Within PBE0, Nb1 O5 Ta1 [Pmc21] (remark: doubtful: it includes the strain energy of another functional's geometry) is found to have a mixing enthalpy with respect to Pbam Ta2O5 and Pbam Nb2O5 of 1.260 meV atom⁻¹.